Compound  Space group  Theory  ΔE_f [eV/atom]
Sr₂TaSnO₆  C2/m  SevenNet-l3i5 (machine-learned potential)  -2.56